Simulation summary

Compound & Symmetry & Theory & Enthalpy of formation [eV atom⁻¹] \\
\hline
cubic CaAu$_{5}$ & F$\bar{4}$3m, cubic & HSE06 hybrid DFT & -0.4 \\
orthorhombic SrMgZn$_{2}$HF$_{7}$ & Amm2, orthorhombic & HSE06 hybrid DFT & -2.7 \\